Calculated properties

crystal; space group; case; functional; remark; result
4H-SiC; -; vacancy on the C sublattice paired with a Cl atom occupying a C lattice site, 4H polytype, charge +2, spin 1/2, on the quasi-cubic site of C and the quasi-cubic site of C, about C1 symmetry, nucleus: C with 4 Si at 1.87 to 2.04 Å, 3.41 Å from the atom with the most spin; DD-PBE0 on HSE06 geometries; -; "A_iso(¹³C) 39.1 MHz; b(¹³C) (where A∥ = a + 2b) 4.20 MHz; net unpaired spin inside the atomic Voronoi polyhedron 0.047 electrons"
C; Fd-3m; Cl on C's site, charge 0, spin 3/2, about C2v symmetry, nucleus: C with 4 C at 1.54 to 1.56 Å, 2.55 Å from the atom with the most spin, mean of 4 alike; r2SCAN on HSE06 geometries; "the ground state is unsure; in a test radical the isotropic part was over 25% off the all-electron value"; "A_iso(¹³C) 9.76 MHz; b(¹³C) (where A∥ = a + 2b) 0.48 MHz"